Computed values

gaseous MoOCl2(OH2), name: aquadichlorooxomolybdenum / ωB97M-V//ωB97X-D3(BJ) (remark: not checked against measurements) / adiabatic ionization energy 8.09 eV